First-principles data

Sc4PdNi2Zn [R-3m] / r2SCAN / lattice constant a 4.571 Å / lattice constant c 22.40 Å
hexagonal HfMo$_{2}$N$_{3}$(10$\bar{1}$0) surface [P6$_{3}$22], d$_{slab}$ = 4.3 Å / HSE06 / calculated band gap 0.00 eV
monoclinic Ba$_{2}$Pt$_{8}$As [Cm], neutral arsenic-on-platinum antisite defect (next to 1 As), periodic cell with 33 atoms / HSE03 / density of states within about 0.4 eV of the Fermi level 0.431 states/eV per atom
C14 HfFe$_{2}$(10$\bar{1}$0) surface, d$_{slab}$ = 4.2 Å / r2SCAN+rVV10 / work function 3.79 eV
tetragonal Y$_{4}$AgZn(110) surface [P4/mmm], d$_{slab}$ = 12.5 Å / HSE06 / calculated band gap 0.00 eV
rhombohedral PdNi$_{3}$Se$_{6}$ [R3] / TM / density of states within about 0.4 eV of the Fermi level 0.579 states/eV per atom
cubic BaPdSn(001) surface [P2$_{1}$3], d$_{slab}$ = 10.6 Å / r2SCAN+SOC / calculated band gap 0.00 eV
BaSr, (001) film, about 10 Å thick, with La for the outermost Ba / PBEsol / mean distance to the nearest neighbour 3.754 Å / height between the outermost atoms 7.095 Å / distance from a replaced site to the nearest atom of the rest of the film 3.707 Å
CoNi4Cu3 [P1] / HSE06 / density of states within about 0.4 eV of the Fermi level 0.266 states/eV per atom / spin polarisation near the Fermi level -21.60 % / largest spin moment on one atom 2.188 μB
orthorhombic YGa$_{4}$(100) surface [Imma], d$_{slab}$ = 4.4 Å / HSE06 (remark: doubtful: it includes the strain energy of another functional's geometry) / surface energy 0.91 J/m²
rhombohedral RbScS$_{2}$(11$\bar{2}$0) surface [R$\bar{3}$m], d$_{slab}$ = 7.6 Å / HISS / electron affinity 1.68 eV
monoclinic La$_{2}$Rh$_{2}$In$_{3}$(100) surface [C2/m], d$_{slab}$ = 4.7 Å / N12 / density of states within about 0.2 eV of the Fermi level 0.924 states/eV per atom
rhombohedral YRh$_{4}$Ga$_{2}$Al [R$\bar{3}$m], neutral rhodium vacancy (11-fold site), 32-atom supercell, referenced to the pure elements / BEEF-vdW (remark: doubtful: it includes the strain energy of another functional's geometry) / formation energy 1.05 eV
LiDySe2 [R-3m] / PBEsol / lattice constant a 4.009 Å / lattice constant c 19.11 Å / density 6.134 g/cm³ / mean distance to the nearest neighbour 2.800 Å / shortest distance between two atoms 2.791 Å
Hf2Se3Te [Pm], Sb substituting for Se (site 2 of 3), 1 in 12 / HSE06+D3(BJ) (remark: doubtful: it includes the strain energy of another functional's geometry) / substitution energy 2.81 eV
monoclinic CdHgZn$_{2}$Se$_{4}$ [Pm] / HSE06 / calculated band gap 1.33 eV